Calculated properties

LuTa2N2 in P-3m1 by r2SCAN => net moment 0.00 μB per atom
monoclinic Pt2IrTeSe5 in Cm by r2SCAN => density 9.41 g/cm³, energy above competing phases 19 meV/atom, cohesive energy 4.13 eV/atom, states at Fermi level 0.20 per eV per atom
hexagonal intermetallic CaAl3 in P6_3/mmc, (20-21) face by r2SCAN => surface energy 0.92 J/m²
cubic Ge3N4 (germanium(IV) nitride) in P-43m by r2SCAN => net moment 0.00 μB per atom
hexagonal HfTa2As2Se in P-6m2 by r2SCAN => calculated band gap 0.00 eV
MgZnTe3 in Pnma by HSE06 => calculated least direct gap 1.97 eV
monoclinic Ge3SiS8 in C2 by DD-RSH-CAM with spin-orbit coupling => calculated band gap 3.44 eV
orthorhombic RbBePO4 (rubidium beryllium phosphate) in Pna2_1, (100) face, terminated at a different atomic plane by r2SCAN => surface energy 0.77 J/m²
Na5Cu3Ti4O12 in C2/m by r2SCAN+U => net moment 0.00 μB per atom
orthorhombic cadmium manganese oxide (Cd3MnO4) in Pmn2_1 by r2SCAN+U => shear modulus 18 GPa, Young's modulus 51 GPa
orthorhombic intermetallic AgSn3 in Pmmm, (011) face by r2SCAN => surface energy 0.43 J/m²
AlWO4 in C2/m by G₀W₀@r2SCAN => calculated band gap by G0W0 to which the spectrum is moved 2.71 eV, calculated band gap by G0W0 2.71 eV